Ag2HgSiSe2S2 (C2); r2SCAN+SOC; band gap E_g including spin-orbit coupling (r2SCAN): 0.62 eV
La3Ni2Ga2 (Pbcm); DFT (r2SCAN); elastic constant C11: 96.1 GPa; elastic constant C12: 47.1 GPa; elastic constant C13: 55.1 GPa; elastic constant C22: 104 GPa; elastic constant C23: 43.3 GPa; elastic constant C33: 99.4 GPa
Sc-Pd-Al compound Sc6Pd5Al (Cmmm); DFT (r2SCAN); DOS at the Fermi level: 0.64 per eV per atom
Ca-Ag-Zn compound CaAg2Zn (Pnma); DFT (r2SCAN); (ρλ)_max (worst transport axis): 20.7 ×10⁻¹⁶ Ω m²